DFT results

ZrTiInN (space group P-6m2), -2.25% biaxial strain in the (0001) plane, other dimensions held / PBE / electronic DOS in a window of about ±0.2 eV centered on the Fermi energy: 0.453 states/eV per atom / strain energy: 16.70 meV atom⁻¹ / ⟨σ∥⟩ (tension positive): -7.936 GPa
rhombohedral K4CdP2 (space group R-3m, rhombohedral), uniaxially strained by +1.6% along [11-20] / PBEsol / average electron effective mass: 0.26 m_0